Computed values

We ran r²SCAN on LiPuAs2 (space group #6) and found that its per-atom electron population of the occupied Pu(6d) states is 2.3, its per-atom electron population of the occupied Pu(5f) states is 5.3, its barycentre of the filled part of the Pu 5f band referenced to the Fermi energy is -1.13 eV, its per-atom electron population of the occupied As(4s) states is 1.5, its barycentre of the filled part of the As 4s band referenced to the Fermi energy is -10.41 eV and its per-atom electron population of the occupied As(4p) states is 3.6. We ran r²SCAN on Y3Mg3Ir2Pd (space group #189) and found that its E_form is -0.71 eV per atom. We ran HSE06 on Na2SrPbF6 (space group R3) and found that its theoretical direct band gap is 6.18 eV, its theoretical Eg^SOC is 5.80 eV and its theoretical smallest same-k valence-to-conduction gap with SOC is 5.82 eV. We ran r2SCAN+rVV10 on TlHoSe2 (space group #166) and found that its electron effective mass m* is 0.74 m_0. When AuAlCr4S8 (space group F-43m) is calculated with r²SCAN, the E_form is -0.99 eV per atom. We ran r²SCAN on SrNiRhAs2 (space group P4/nmm) and found that its magnitude of e²qQ/h at the Ni site is 4.52 MHz, its maximum nickel nuclear quadrupole resonance (NQR) frequency is 2.26 MHz, its EFG Vzz (Rh) is -2.15 ×10²¹ V/m² and its quadrupole asymmetry parameter for rhodium is 0.00. When CoNiZnAl (space group #99) is calculated with r²SCAN, the interband contribution to ε2 at 3 eV is 8.8 and the interband contribution to ε2 at 5 eV is 12. We ran r²SCAN on CaGe (space group #63) and found that its interband contribution to ε2 at 3 eV is 14 and its interband contribution to ε2 at 5 eV is 6.9. We ran r²SCAN on Ca2Pd3Sn4 (space group #64) and found that its CIELAB lightness L* is 82, its color coordinate a* is -2, its CIE 1976 b* coordinate is 9 and its C* (CIELAB color) is 10. When Sr3MgRh2O9 (space group P-3m1) is calculated with HSE06, the theoretical E_gap is 0.36 eV. When Pt2Ga (space group Pmma) is calculated with r²SCAN, the unscreened free-carrier plasma energy ħω_p is 1.90 eV, the lowest principal unscreened plasma frequency is 1.62 eV, the energy of the lowest plasmon mode is 21.43 eV, the plasmonic figure of merit −ε′/ε″ at 633 nm is 0.11, the solar absorptance αs (opaque) is 39 % and the T_vis of a 10 nm film is 15 %. When Na3Tl3VBr8 (space group #166) is calculated with r2SCAN+U+rVV10, the effective mass of holes in the a–b plane is 6.0 m_0 and the c-axis hole mass mh,c is 3.6 m_0.